When a (100)-oriented surface of Mg2 N4 Si1 Sn1 (I-4, no. 82) (11.8 Å film) is calculated with hybrid DFT (HSE06), the valence band maximum below the vacuum level is 5.74 eV.
When Mg2 N6 Si3 Zn1 (Cm, no. 8) is calculated with PBE+D3(BJ), the average electron effective mass is 0.27 m_e.
When the (11-20) surface of Pb5S4Te (R-3m) (4.3 Å film) is calculated with optB86b-vdW, the theoretical minimum direct band gap is 1.588 eV.
We ran HSE06@PBE on a (110)-oriented surface of zinc-blende CdS (F-43m, no. 216) (12.6 Å film) and found that its valence band maximum below the vacuum level is 6.65 eV. Experimentally, CdS (phase not stated) has an ionisation energy of 6.7 eV (single crystal, (110) face, 1x1 surface).
We ran DFT (PBEsol) on a (110)-oriented surface of Cs1 Pt3 Rb1 S4 (Fmm2, no. 42) (5.5 Å film) and found that its surface formation energy is 0.80 J/m2.
When a sheet of Ge2 S5 Sb1 Sc1 (P3m1, no. 156) (1 layer) is calculated with hybrid DFT (HSE06) (remark: doubtful), the electron affinity is 5.41 eV.
When a (100)-oriented surface of ordered Si0.5Sn0.5 (Imm2, no. 44) (6.3 Å film, hydrogen-capped) is calculated with DFT (PBEsol), the electron affinity is 3.35 eV.
When Ge4 N8 Si1 Sn1 (I-4, no. 82) is calculated with RPBE (remark: doubtful), the hole conductivity effective mass (directional harmonic mean) is 1.536 m_e.
We ran optB86b-vdW on a (100)-oriented surface of N3 Na1 (C2/m, no. 12) (8.9 Å film) and found that its electron affinity is 1.62 eV.
We ran TPSS on Ba1 P2 Zn2 (I4/mmm, no. 139) and found that its electronic DOS in a window of about ±0.4 eV centered on the Fermi energy is 0.080 states/eV per atom.
We ran DFT (PBE) on the (110) surface of half-Heusler TiPtGe (F-43m) (8.5 Å film) and found that its work function Φ is 4.22 eV.
When sphalerite-type ZnTe is calculated with HSE06@PBE, the theoretical minimum direct band gap is 2.474 eV. In the lab, it shows a band gap of 2.3 eV (300 K).
We ran DFT (r2SCAN) on L10 PdPt and found that its volume per atom is 15.1 Å^3/atom.
When a substitutional Si impurity at the C site in C1 Hf1 N2 Nb2 (P-3m1, no. 164) (1 in 4) is calculated with DFT (PBEsol), the electronic DOS in a window of about ±0.4 eV centered on the Fermi energy is 0.355 states/eV per atom.
We ran rSCAN on Sn3Si (P-4m2) (remark: doubtful: the cell and its end members may not have kept one structure) and found that its mixing energy relative to Sn and Si in the I41/amd structure is 150.6 meV/atom.
When LiNaAg2O2 (C2/c) is calculated with DFT (PBE), the volume per atom is 14.8 Å^3/atom.
When a substitutional Pb impurity at the Sc site in Cl3 P1 Sc2 (P4/mmm, no. 123) (1 in 8) is calculated with DFT (PBE) (remark: doubtful: it includes the strain energy of another functional's geometry), the substitution energy is 4.18 eV.
When a sheet of InGaSe2 (P3m1) (1 layer) is calculated with HSE06+D3(BJ) (remark: doubtful), the electron affinity is 3.89 eV.
We ran DFT-LDA on the (100) surface of Sr2ZrTiO6 (I4/m) (5.6 Å film) and found that its electron affinity is 2.08 eV.
We ran DFT (PBE) on a (110)-oriented surface of C1 N1 Ti2 (P4/mmm, no. 123) (6.4 Å film) and found that its electronic DOS in a window of about ±0.2 eV centered on the Fermi energy is 0.310 states/eV per atom.
We ran DFT (PBEsol) on Ga substituting for Hg (next to 3 Se and 1 Te) in Hg5SSe2Te2 (Cm) (1 in 15) and found that its unit cell dimension a is 7.637 Å, its unit cell dimension b is 4.401 Å, its length of lattice vector c is 18.06 Å, its avg. dopant–NN distance (4 neighbors) is 2.534 Å and its relative variation of the volume per atom is -0.747 %.
When a substitutional O impurity at the N site (next to 3 Sc and 3 Y) in N5 Sc3 Y2 (C2/m, no. 12) (1 in 15) is calculated with SCAN (remark: doubtful: it includes the strain energy of another functional's geometry), the substitution energy is -3.28 eV.
When a (110)-oriented surface of cubic GaP (11.7 Å film) is calculated with DFT (PBE), the surface formation energy is 0.75 J/m2. Experimentally, the (110) surface of GaP (F-43m) has a surface energy of 1.9 J/m² (zinc-blende, (110) face).
We ran SevenNet-l3i5 (machine-learned potential) on Cl3 Cs2 F3 Si1 (Fmm2, no. 42) and found that its maximum zone-centre vibrational frequency of the computational cell is 733.7 cm-1.
We ran DFT (PBEsol) on a substitutional P impurity at the Te site (site 1 of 5) in a sheet of Bi1 Sb3 Se1 Te5 (10% P) and found that its vertical distance between the top and bottom atoms is 7.442 Å, its avg. dopant–NN distance (3 neighbors) is 2.633 Å and its change in the in-plane area per atom is -2.853 %.
We ran SCAN on a neutral Co-site vacancy in Co1 Ni1 Si4 (R-3m, no. 166) (24-atom cell) and found that its electronic DOS in a window of about ±0.4 eV centered on the Fermi energy is 0.241 states/eV per atom.
When TaW2Ru9 (P-3m1) is calculated with PET-OMat-S (machine-learned potential), the formation energy from the elements is -0.08 eV/atom.
When the (11-20) surface of GaAlNAs (P3m1) (5.3 Å film) is calculated with DFT (PBEsol), the electron affinity is 4.62 eV.
When Ge substituting for Al (site 1 of 2) in ScInAl2S6 (R3) (1 in 8) is calculated with DFT (r2SCAN), the unit cell dimension a is 6.319 Å, the length of lattice vector c is 16.99 Å, the avg. dopant–NN distance (6 neighbors) is 2.535 Å and the relative variation of the volume per atom is 0.925 %.
When a neutral Ti-site vacancy in Al6 Ti1 W1 (P4/mmm, no. 123) (32-atom cell, from the pure elements) is calculated with MACE-MPA-0 (machine-learned potential), the E_form is 2.72 eV.
When the (11-20) surface of CuGaOS (P3m1) (3.5 Å film) is calculated with revPBE, the electron affinity is 3.72 eV.
We ran DFT (PBEsol) on a substitutional Bi impurity at the Hg site (next to 4 S) in ordered HgS0.75Te0.25 (P-4m2, no. 115) (6.25% Bi) and found that its unit cell dimension a is 4.337 Å, its length of lattice vector c is 12.02 Å, its avg. dopant–NN distance (4 neighbors) is 2.717 Å and its relative variation of the volume per atom is 2.285 %.